formula  symmetry  functional  weighted surface energy ⟨γ⟩ from the Wulff construction (slabs optimised with an ML potential, not with DFT) [J m⁻²]  area fraction of the dominant facet family in the Wulff shape (MLIP-relaxed slabs, no DFT relaxation) [%]  Wulff shape flatness (MLIP-relaxed slabs, no DFT relaxation)  equilibrium crystal shape (ECS) elongation from MLFF-relaxed slabs without DFT relaxation  sphericity of the equilibrium crystal shape from slabs relaxed with a machine-learning potential rather than DFT
HfPtGa  P-62c  a learned potential, on slabs that it relaxed and DFT didn't  2.20  45  1.12  1  0.97
O₁₂Re₂Y₅  C2/m, No. 12  a learned potential, on slabs that it relaxed and DFT didn't  1.403  47  1.17  1.2  0.90